Cd$_3$S$_2$SnTe$_2$ [No. 123] by DFT-LDA -> density of states within about 0.2 eV of the Fermi level 0.218 states/eV per atom